r2SCAN run on La₃AuSnS₇ [P6₃] finished: largest longitudinal e = 0.97 C/m², largest longitudinal d = 22.7 pC/N, largest shear d = 26.0 pC/N, size of hydrostatic d = 3.0 pC/N, largest longitudinal g = 117 mV m/N, largest thickness coupling k2 = 6.4 %